Calculated properties

According to PET-OMat-S (machine-learned potential), a chlorine dopant on a selenium site (Cl_Se) (site 1 of 2) in MgAg2SiSSe3 (space group Cm) (1 out of 12) has a ΔE_sub of 0.07 eV.
According to WC, V4Ga3Si5 (space group P1) (remark: doubtful: it includes the strain energy of another functional's geometry) has an energy relative to the composition-weighted average of VGa2 and VSi2 in their Fddd forms of -5.467 meV/atom.